The reaction Ga(CH3)3(g) + H* → Ga(CH3)2* + CH4(g) (exchange with a surface group; the two bonds swap partners) at a surface Ge atom next to Ge on H-covered Si(001)-2×1 (2.36 nm² cell) was studied in HSE06-D3(BJ)//r2SCAN+rVV10 (remark: its k-points omit Γ, so the gap may be too wide), where its lowest unoccupied eigenvalue of the final-state slab (E_vac = 0, any gas-phase product removed) equals -3.03 eV.

Within HSE06-D3(BJ)//r2SCAN+rVV10, the etch step (*Ge)GeH2F → *GeH + GeHF(g) (GeHF leaving) on slab of Ge(111) whose top-layer atoms are each capped with one H (1.25 nm² surface cell) (remark: its k-points omit Γ, so the gap may be too wide) is found to have a lowest unoccupied eigenvalue of the reacted slab, referenced to the vacuum level, with no gas-phase products present of -3.06 eV.

The reaction O-H* + Ti(OtBu)4 → O-Ti(OtBu)3* + tBuOH (first ligand exchange) on α-cristobalite SiO2(101) with 4.9 single silanols per nm² (1.63 nm² cell) was studied in HSE06-D3(BJ)//r2SCAN+rVV10, where its lowest unoccupied eigenvalue of the final-state slab (E_vac = 0, any gas-phase product removed) equals -1.53 eV.